Calculated properties

ThRhSi3 [I4mm, no. 107]; isotropic Eliashberg theory in PBEsol; isotropic Eliashberg Tc: 0.3 K [experiment: superconducting temperature = 1.76 K (tI10)]
LuIn2 [P6/mmm, no. 191]; isotropic Eliashberg theory in PBEsol; isotropic Eliashberg Tc: 0.3 K
Ta2Nb [P-3m1, no. 164]; isotropic Eliashberg theory in PBEsol; isotropic Eliashberg Tc: 7.8 K
PtB [P-3m1]; isotropic Eliashberg theory in PBEsol; isotropic Eliashberg Tc: 0.0 K
BaPdSb [P-6m2, no. 187]; isotropic Eliashberg theory in PBEsol; isotropic Eliashberg Tc: 0.7 K
CaHf2TaHg2 [P4/mmm, no. 123]; isotropic Eliashberg theory in PBEsol; isotropic Eliashberg Tc: 2.2 K
RuSn2 [I4/mcm]; isotropic Eliashberg theory in PBEsol; isotropic Eliashberg Tc: 1.8 K
RhPb2 [I4/mcm, no. 140]; isotropic Eliashberg theory in PBEsol; isotropic Eliashberg Tc: 0.8 K [experiment: superconducting temperature = 2.66 K (C16)]
TiSiS [P4/nmm, no. 129]; isotropic Eliashberg theory in PBEsol; isotropic Eliashberg Tc: 0.0 K
Lu2NiPd [Fm-3m, no. 225]; isotropic Eliashberg theory in PBEsol; isotropic Eliashberg Tc: 0.0 K
Y5GaAl2Si7 [P-6m2, no. 187]; isotropic Eliashberg theory in r2SCAN; isotropic Eliashberg Tc: 4.6 K
NaCu2P2 [I4/mmm, no. 139]; isotropic Eliashberg theory in PBEsol; isotropic Eliashberg Tc: 0.0 K
L12 YPd3; isotropic Eliashberg theory in PBEsol; isotropic Eliashberg Tc: 0.0 K
CaLaSi4 [I-4m2, no. 119]; isotropic Eliashberg theory in PBEsol; isotropic Eliashberg Tc: 1.0 K
Ru2HfAl [Fm-3m, no. 225]; isotropic Eliashberg theory in PBEsol; isotropic Eliashberg Tc: 0.4 K
ReO2I2 [I4/mmm, no. 139]; isotropic Eliashberg theory in PBEsol; isotropic Eliashberg Tc: 4.0 K
Li3Au [Fm-3m, no. 225]; isotropic Eliashberg theory in PBEsol; isotropic Eliashberg Tc: 1.2 K
LaPd2H2 [P6/mmm, no. 191]; isotropic Eliashberg theory in PBEsol; isotropic Eliashberg Tc: 0.9 K
La2AcIn [P4/mmm, no. 123]; isotropic Eliashberg theory in PBEsol; isotropic Eliashberg Tc: 8.4 K
ZrW3Tc4 [Im-3m, no. 229]; isotropic Eliashberg theory in PBEsol; isotropic Eliashberg Tc: 5.6 K
MgTiRh2 [Fm-3m, no. 225]; isotropic Eliashberg theory in PBEsol; isotropic Eliashberg Tc: 0.0 K
Ba2CuZn [R3m, no. 160]; isotropic Eliashberg theory in PBEsol; isotropic Eliashberg Tc: 0.2 K
Sr2Cu2Ga [P-3m1, no. 164]; isotropic Eliashberg theory in PBEsol; isotropic Eliashberg Tc: 0.0 K
RaAg2 [P6/mmm]; isotropic Eliashberg theory in PBEsol; isotropic Eliashberg Tc: 0.0 K
ordered Hg0.5Cd0.5 [P4/mmm, no. 123]; isotropic Eliashberg theory in PBEsol; isotropic Eliashberg Tc: 2.3 K [experiment: Hg0.5Cd0.5 (tetragonal, I4/mmm): superconducting temperature = 2.15 K]
Tc2Pt [R-3m, no. 166]; isotropic Eliashberg theory in PBEsol; isotropic Eliashberg Tc: 0.2 K
antiperovskite Ti3InC; isotropic Eliashberg theory in PBEsol; isotropic Eliashberg Tc: 0.0 K
LaCu2In [Fm-3m, no. 225]; isotropic Eliashberg theory in PBEsol; isotropic Eliashberg Tc: 0.6 K
YRuH3 [Cmcm, no. 63]; isotropic Eliashberg theory in r2SCAN; isotropic Eliashberg Tc: 2.2 K
Lu4RuOs [P4/mmm, no. 123]; isotropic Eliashberg theory in PBEsol; isotropic Eliashberg Tc: 0.0 K
Pt2CuGa [P4/mmm, no. 123]; isotropic Eliashberg theory in PBEsol; isotropic Eliashberg Tc: 0.0 K
BaAgH3 [Pm-3m, no. 221]; isotropic Eliashberg theory in PBEsol; isotropic Eliashberg Tc: 3.7 K